strontium hafnate [Pm3̄m], at the lattice parameters of SrTiO₃ by DFT-PBEsol -> mean electronic relative permittivity 4.471, long-wavelength refractive index (mean over directions) 2.115, birefringence (extraordinary less ordinary index) 0.000
zinc-blende cadmium sulfide by DFT-PBE (remark: doubtful) -> mean electronic relative permittivity 6.373, long-wavelength refractive index (mean over directions) 2.525 [experimental value: electronic permittivity 5.27 (zincblende), refractive index 2.5 (hawleyite, at 589 nm)]